Calculated properties

| Compound | Case | Functional | Remark | Result |
|---|---|---|---|---|
| bare (0001) β-Si3N4 | surface N atom (bonded to 3 Si; 1.7 Å below the surface's top heavy atom; N-Si 1.70 to 1.75 Å; one of 9 alike) | r2SCAN ΔSCF on r2SCAN+rVV10 geometries | its lab check passed, but had no case like this; the surface is metastable, as it has a lower form | N 1s photoelectron peak position on a vacuum-referenced binding-energy scale calibrated with one experimental line 402.98 eV |
| non-crystalline SiO2 carrying 4.1 OH per nm² of surface | N atom (in a molecule with no bond to the surface; bonded to H and 2 Si; accepting an H bond from O, donating an H bond to O) of intact adsorbed SiMe3(NHSiMe3), at a coverage of 0.69/nm² | PBEsol ΔSCF on r2SCAN+rVV10 geometries | its lab check passed, but had no case like this; one small patch, and a learned potential made the glass; the surface is metastable, as it has a lower form | N 1s XPS peak position on a binding-energy scale zeroed at the adsorbate-free surface's vacuum level and calibrated with one measured line 403.30 eV |